First-principles data

formula & system & theory & remark & result \\
\hline
SiH3CH3 on Si-terminated Mo3Si(110) with 3.7 preadsorbed PF3 per nm² & 1.35 nm² cell & RPBE//rev-vdW-DF2 & the same calculation in rev-vdW-DF2 missed its lab check on clean surfaces; the layer rearranges into a higher form than its reference, and a lower one may exist & chemisorption or physisorption energy (negative if bound) 0.11 eV; adsorption energy difference from the bare surface (positive if weaker) 0.86 eV \\
InMe3 adsorbed on GaN(0001), with H on three in four of the top Ga atoms & coverage 0.95 per nm², intact & r2SCAN+rVV10 & not checked against measurements; the slab has an unscreened polarization field; at best metastable, as a reacted form is lower in r2SCAN+rVV10; a bond of the surface opens & E_slab+ads − E_slab − E_ads,free -1.53 eV \\
Ru(dmpd)2 adsorbed on Ru(0001) & dmpd: 2,4-dimethylpentadienyl & optB88-vdW//rev-vdW-DF2 & the same calculation in rev-vdW-DF2 missed its lab check & chemisorption or physisorption energy (negative if bound) -1.42 eV \\
adsorbed ClF3 on an unsupported WSe2 monolayer & coverage 0.66 per nm², intact & HSE06-D3//r2SCAN+rVV10 & not checked against measurements & E_slab+ads − E_slab − E_ads,free -0.36 eV \\
adsorbed atomic Cl on Si-terminated NbSi2(10-12) precovered with 6.5 × 10¹⁴ Br atoms/cm² & 1.53 nm² cell & optB88-vdW//rev-vdW-DF2 & the same calculation in rev-vdW-DF2 missed its lab check on clean surfaces; the surface itself rearranges & chemisorption or physisorption energy (negative if bound) -3.01 eV; adsorption energy difference from the bare surface (positive if weaker) 0.66 eV \\
Mo((CH3)3CN)2Cl2 adsorbed on Mo(110) precovered with 11.4 O per nm² & 1.75 nm² cell & optB88-vdW//rev-vdW-DF2 & the same calculation in rev-vdW-DF2 missed its lab check on clean surfaces; the layer rearranges into a higher form than its reference, and a lower one may exist; it may split as it lands; the layer has a lower arrangement that the search missed & chemisorption or physisorption energy (negative if bound) -2.02 eV \\
SiHCl3/CoSi2(111) (Si-terminated) with 4.0 Cp/nm² preadsorbed & 1.49 nm² cell & optB88-vdW//rev-vdW-DF2 & the same calculation in rev-vdW-DF2 missed its lab check on clean surfaces; the layer has a lower arrangement that the search missed & chemisorption or physisorption energy (negative if bound) -0.60 eV \\
Al(CH3)F2/Pt(111) adsorption system & - & RPBE//rev-vdW-DF2 & the same calculation in rev-vdW-DF2 missed its lab check; a bond is so stretched that an adsorbate may be little more than its pieces & chemisorption or physisorption energy (negative if bound) -0.85 eV; reaction energy to form it from solid aluminum and gaseous CH4, HF and H2 -2.73 eV \\
aniline adsorbed on bare Si(111), with adatoms and rest atoms (2×2) & coverage 0.65 per nm², intact & HSE06-D3//r2SCAN+rVV10 & the same calculation in r2SCAN+rVV10 missed its lab check & E_slab+ads − E_slab − E_ads,free -1.52 eV \\
SiH3(NMe2) adsorbed on fluorinated rutile SnO2(110), with 4.7 terminal F and 4.7 bridging F per nm² & coverage 0.78 per nm², intact & RPBE-D3//r2SCAN+rVV10 & not checked against measurements; the gap nearly closes, so it's sensitive to the cell and method; depends on the slab's thickness; at best metastable, as a reacted form is lower in r2SCAN+rVV10 & E_slab+ads − E_slab − E_ads,free -1.10 eV \\
AlI3(ads) on (Al,Co)-terminated CoAl(110) (Co precoverage = 17.6 atoms/nm²) & 0.91 nm² cell & optB88-vdW//rev-vdW-DF2 & the same calculation in rev-vdW-DF2 missed its lab check on clean surfaces; a pose with a barely broken bond is lower; close to its periodic image, so may depend on the cell's size; an adsorbate has partly split; an adsorbed state may be short-lived; it may split as it lands; a ligand has nearly left the adsorbed molecule & chemisorption or physisorption energy (negative if bound) -3.93 eV \\
HCOOH adsorbed on Rh(111) precovered with 1.9 (MeCp) per nm² & 1.57 nm² cell & RPBE//rev-vdW-DF2 & the same calculation in rev-vdW-DF2 missed its lab check on clean surfaces & chemisorption or physisorption energy (negative if bound) 0.18 eV \\
AlH(CH3)2 on θ-CuAl2(001), Al-terminated, precovered with hfac at 2.2 nm⁻² & 1.83 nm² cell, hfac: hexafluoroacetylacetonate & optB88-vdW//rev-vdW-DF2 & the same calculation in rev-vdW-DF2 missed its lab check on clean surfaces; the layer rearranges into a lower form than its reference; the search may have missed a lower arrangement of the layer & chemisorption or physisorption energy (negative if bound) -1.55 eV \\
HI* on Al3Ta(110) (Al-terminated) with 6.5 I per nm² pre-adsorbed & 1.4 nm² cell & RPBE//rev-vdW-DF2 & the same calculation in rev-vdW-DF2 missed its lab check on clean surfaces; the layer has a lower arrangement that the search missed & chemisorption or physisorption energy (negative if bound) 0.05 eV \\
SiMe4 adsorbed on aminated monoclinic HfO2(001), with 3.8 bridging NH2 and 3.8 bridging OH per nm² & coverage 0.95 per nm², intact & HSE06-D3//r2SCAN+rVV10 & not checked against measurements; the surface is metastable, as it has a lower form & E_slab+ads − E_slab − E_ads,free -0.62 eV \\
HNMe2 adsorbed on bare monoclinic WO3(001) & coverage 0.92 per nm², intact & HSE06-D3//r2SCAN+rVV10 & - & E_slab+ads − E_slab − E_ads,free -1.44 eV \\